Calculated properties

- As1 In3 Sb2 in C2/m: r2SCAN volume 27.5 Å³ per atom
- Al4 As2 In1 P3 in Imm2: r2SCAN volume 22.4 Å³ per atom
- Al3 Ga1 In1 P5 in Imm2: r2SCAN volume 21.4 Å³ per atom
- O4 Ti1 Zr1 in Pmc2<sub>1</sub>: LDA volume 12.4 Å³ per atom
- Co2 Ni3 Pd2 in Imm2: SevenNet-0 (machine-learned potential) volume 12.3 Å³ per atom
- Al3 Cu1 Ge2 In2 Mg1 in Amm2: PBEsol volume 18.5 Å³ per atom
- Al4 Au3 Ca2 In1 in P-4m2: PBEsol volume 20.4 Å³ per atom
- Pd1 Pt3 Se5 Te3 in R3: PBEsol volume 20.9 Å³ per atom